{"compound": "AuSnTe", "space_group": "Pca21", "method": "r²SCAN+rVV10", "Re εr at 633 nm wavelength": 2.0, "ε2 at 633 nm": 27}
{"compound": "barium hexafluororhodate(IV)", "space_group": "Fm-3m", "method": "DFT (r2SCAN)", "band gap pressure coefficient [meV/GPa]": -8.3, "calculated volume deformation potential of the band gap aV [eV]": 0.36, "calculated volume deformation potential of the minimum direct band gap [eV]": 0.36, "logarithmic volume derivative of the magnetic moment": 0.05, "inverse volume compressibility [GPa]": 43.1}